First-principles data

HISS predicts that the (110) facet of Pt5Ag4 (space group I4/mmm, #139) (12.0 Å film) has a theoretical band gap of 0.00 eV.

HISS+SOC predicts that InSnSb (space group P3m1, #156) has a theoretical band gap of 0.00 eV.

HSEsol predicts that Sr6GeN2 (space group C2/m) has a theoretical band gap of 0.00 eV.

HSE predicts that the (010) facet of RbTlAu2I4 (space group I222, #23) (4.3 Å film) has a theoretical band gap of 3.73 eV.